Calculated properties

[r2SCAN+U] Ce2Ba2O5 (C2/m): volume = 19.2 A^3/atom
[r²SCAN] TcCa2KN4 (Pmn2_1): volume = 17.3 A^3/atom